| formula | system | theory | remark | distance from the Pt atom to its nearest neighbour, F (charge +2) [Å] | distance from the Pt atom to its nearest neighbour, F (charge +1) [Å] | distance from the Pt atom to its nearest neighbour, F (charge 0) [Å] | distance from the Pt atom to its nearest neighbour, Al (charge -2) [Å] |
|---|---|---|---|---|---|---|---|
| rhombohedral aluminum trifluoride | Pt in an interstitial position (Pt_i) | HSE06 | this charge state isn't settled | 2.18 | 2.15 | 2.02 | 2.28 |